1. ReAg8 (space group #139): vdW-DF2 formation energy from the elements 0.4 eV/atom
2. ZrSe3 (space group #11), +2% uniaxial strain parallel to [010]: optPBE-vdW strain energy 3.290 meV atom⁻¹, uniaxial stress (tension positive) 2.091 GPa
3. SnGeBi2Se5 (space group #160): rVV10 elastic stiffness constant C44 7.62 GPa, Voigt-Reuss-Hill Poisson ratio ν_VRH 0.341
4. PoGa2S4 (space group I4/m), +3.6% biaxial strain in the (001) plane: DFT-r2SCAN strain energy 6.880 meV atom⁻¹, ⟨σ_∥⟩ (tension positive) 1.138 GPa
5. Mg2InHf3Ir6 (space group Immm): PET-OMat-S (machine-learned potential) V/N 17 Å³/atom
6. Sr3CaO4 (space group #221): OFR2 V/N 16 Å³/atom
7. Li2BaCaSb2 (space group #164): DFT-HSE06 computed electronic band gap 0.8 eV
8. Mg2BrI3 (space group #6), +3% uniaxial strain parallel to [010]: r2SCAN+rVV10 strain energy 3.903 meV atom⁻¹, uniaxial stress (tension positive) 1.275 GPa
9. BaIrRhO6 (space group #149), +1% uniaxial strain parallel to [0001]: DFT-r2SCAN DOS near E_F (about ±0.2 eV) 0.468 states/eV per atom, strain energy 0.354 meV atom⁻¹, uniaxial stress (tension positive) 0.796 GPa
10. Ti3Ni (space group P4/mmm): DFT-r2SCAN formation energy from the elements -0.2 eV/atom
11. ZnSiSe3 (space group #148): DFT-HSE06 bulk elastic modulus 29 GPa
12. Pb2ZnS3 (space group #12): SevenNet-l3i5 (machine-learned potential) formation energy from the elements -0.5 eV/atom